DFT results

PBEsol run on LiCaCoH6 [F-43m], (110) surface, 7.1 Å film finished: VBM depth below vacuum = 4.9 eV